Computed values

the gas-phase dissociation IrCp(PH3) → Ir(PH3) + Cp; PBE0-D3(BJ)//ωB97X-D3(BJ) (remark: not checked against measurements); bond dissociation energy D_0: 3.27 eV